DFT results

r²SCAN+U+rVV10 gives Co(O2)F2 [P2/c] an energy offset to the valence-band maximum of the other spin channel of 0.00 eV.